formula  symmetry  system  theory  remark  result
PtPd2Ni4  R3m  -  r2SCAN meta-GGA  -  mean density of states in a window of roughly ±0.2 eV centred on E_F 0.714 states/eV per atom; spin polarization P close to the Fermi level -58.29 %; maximum spin magnetic moment on a single atom 1.042 μ_B
BeCu₂I₄  I4̄2m, No. 121  Zn incorporated on the Cu sublattice, on 1 of 10 sublattice sites  DFT (PBEsol)  -  total magnetic moment per cell 0.998 μ_B; maximum spin magnetic moment on a single atom 0.360 μ_B
CoNi₃Pt  R3m, No. 160  (112̄0) face, film thickness 5.1 Å  r2SCAN meta-GGA  -  net magnetic moment μ 0.9 μB per atom
Ga₅In₂P₃Sb₄  Cm, No. 8  O incorporated on the P sublattice (next to 4 In), on 1 of 9 sublattice sites  DFT (PBEsol)  doubtful  total magnetic moment per cell 0.241 μ_B; maximum spin magnetic moment on a single atom 0.018 μ_B
mitrofanovite Pt₃Te₄  -  Se incorporated on the Te sublattice (site 1 of 2), on 1 of 16 sublattice sites  PET-OMat-S (machine-learned potential)  -  energy of substitution 0.1 eV
CuMg₆Pd₂  P3̄m1, No. 164  (112̄0) face, film thickness 6.9 Å  DFT (PBEsol)  -  E_surf 0.9 J m-2
AgPd₅Si  P4/mmm, No. 123  Ni incorporated on the Pd sublattice (12-fold site), on 1 of 20 sublattice sites  TM  doubtful: it includes the strain energy of another functional's geometry  energy of substitution 0.8 eV
Ca2Hf3ZrIr4  C222  -  DFT-LDA  -  enthalpy of formation -0.7 eV atom⁻¹